Calculated properties

Calculations on slip by 1/3[1-100] on (0001) in AlN (space group P63mc) (in the glide set, under 3% compressive strain along the plane's normal, counting the work against that constant stress) with LDA on r2SCAN geometries (remark: not checked against measurements) yield a unstable stacking fault energy (relaxed only along the normal) of 2807 mJ/m² and a fault energy after the whole slip (relaxed only along the normal) of 304 mJ/m².
With r²SCAN, we obtain for shear displacement of 1/3[2-1-10] across the (0001) slip plane in CdSe (space group P6_3mc, no. 186) (shuffle-type slip plane) (remark: not checked against measurements) a unstable stacking fault energy (also relaxed sideways) of 422 mJ/m² and a fraction of the slip at the energy's maximum (also relaxed sideways) of 0.5.
Calculations on slip by 1/3[20-2-1] on (01-12) in Ga2O3 (space group R-3c) (between atomic planes 1.43 Å apart) with HSE06 on r2SCAN geometries (remark: not checked against measurements) yield a unstable stacking fault energy (relaxed only along the normal) of 3456 mJ/m².
Calculations on glide by [001] on the (110) slip plane of RuGa (space group Pm-3m, no. 221) with PBEsol on r2SCAN geometries (remark: not checked against measurements) yield a unstable stacking fault energy (relaxed only along the normal) of 847 mJ/m².
With LDA on r2SCAN geometries, we obtain for shear displacement of 1/2[1-10] across the (111) slip plane in InAs (space group F-43m, no. 216) (shuffle set, p = 10×10²⁰ cm⁻³) (remark: not checked against measurements) a unstable stacking fault energy (relaxed only along the normal) of 747 mJ/m².
With HSE06 on r2SCAN geometries, we obtain for shear displacement of 1/2[1-10] across the (110) slip plane in BN (space group F-43m, no. 216) (remark: not checked against measurements) a unstable stacking fault energy (relaxed only along the normal) of 8646 mJ/m².
Calculations on shear displacement of 1/2[1-10] across the (111) slip plane in AlAs (space group F-43m, no. 216) (shuffle set, p = 10×10²⁰ cm⁻³) with r²SCAN (remark: not checked against measurements) yield a unstable stacking fault energy (relaxed only along the normal) of 1174 mJ/m², a fraction of the slip at the energy's maximum (relaxed only along the normal) of 0.5 and a greatest restoring stress (relaxed only along the normal) of 9.91 GPa.
Calculations on shear displacement of 1/3[2-1-10] across the (0001) slip plane in SiC (space group P6_3mc, no. 186) (4H polytype, shuffle set) with HSE06 on r2SCAN geometries (remark: not checked against measurements) yield a unstable stacking fault energy (also relaxed sideways) of 4076 mJ/m².
With r²SCAN, we obtain for shear displacement of 1/2[1-10] across the (111) slip plane in GaP (space group F-43m, no. 216) (shuffle plane, n-type with a carrier density of 2×10²⁰ cm⁻³) (remark: not checked against measurements) a unstable stacking fault energy (relaxed only along the normal) of 1508 mJ/m², a fraction of the slip at the energy's maximum (relaxed only along the normal) of 0.5 and a greatest restoring stress (relaxed only along the normal) of 13.02 GPa.
With r²SCAN, we obtain for shear displacement of 1/2[110] across the (001) slip plane in Ag (space group Fm-3m, no. 225) (remark: not checked against measurements) a unstable stacking fault energy (relaxed only along the normal) of 440 mJ/m², a fraction of the slip at the energy's maximum (relaxed only along the normal) of 0.5 and a greatest restoring stress (relaxed only along the normal) of 5.22 GPa.
With RPBE on r2SCAN geometries, we obtain for slip by [001] on (110) in RhAl (space group Pm-3m) (under 3% compressive strain along the plane's normal, counting the work against that constant stress) (remark: not checked against measurements) a unstable stacking fault energy (relaxed only along the normal) of 1680 mJ/m².
Calculations on glide by [100] on the (001) slip plane of CoSi2 (space group Fm-3m, no. 225) (interplanar spacing at the slip plane 1.30 Å, 2% biaxial tensile strain in the slip plane) with r²SCAN (remark: not checked against measurements) yield a unstable stacking fault energy (also relaxed sideways) of 1879 mJ/m² and a fraction of the slip at the energy's maximum (also relaxed sideways) of 0.25.